Calculated properties

bismuth copper indium oxide (Bi<sub>2</sub>CuInO<sub>6</sub>) (P1)
functional: r2SCAN+rVV10
density: 8.63 g/cm³
cohesive energy: 4.16 eV/atom

CoRh3Bi8 (P1)
functional: r2SCAN+rVV10
shear modulus: 47 GPa
Young's modulus: 121 GPa

yttrium indium tungsten nitride (YInW<sub>2</sub>N<sub>6</sub>) (P2<sub>1</sub>/m)
functional: r2SCAN
formation energy: -0.7 eV/atom

Hf2Nb2Fe4Ge3Si4 (I4/mmm)
functional: r2SCAN
shear modulus: 104 GPa
Young's modulus: 259 GPa

indium boride (In<sub>6</sub>B) (Pmmn)
functional: r2SCAN
volume: 24 Å³/atom

lutetium manganese gallium germanide (LuMn<sub>2</sub>GaGe) (I4mm)
functional: r2SCAN
bulk modulus: 86 GPa

TiNbAsSe (Pmc2<sub>1</sub>)
functional: PBEsol
shear modulus: 69 GPa
Young's modulus: 178 GPa

Mg<sub>2</sub>P<sub>3</sub>I (R-3m)
functional: HSE06
computed least direct gap: 2.72 eV
computed band gap with spin-orbit coupling: 2.70 eV